WMoN (space group No. 74) by PBEsol => formation enthalpy -0.34 eV per atom
Zn₂Y₂Cu₂As₃P (space group No. 8) by r²SCAN+D3(BJ) => formation enthalpy -0.84 eV per atom
Ba3La2Y2O9 (space group R3) by r²SCAN+D3(BJ) (remark: doubtful: it includes the strain energy of another functional's geometry) => formation enthalpy -3.43 eV per atom
BiSb₃S₄TeSe (space group No. 8) by rVV10 => formation enthalpy -0.34 eV per atom